Compound  Space group  Functional  Computed widest DOS gap near the Fermi level E_F [eV]  Computed energy separation between the highest filled and lowest empty states [eV]
NaGaSe2 (sodium gallium selenide)  I4/mcm  HSE06@PBE  2.542  2.542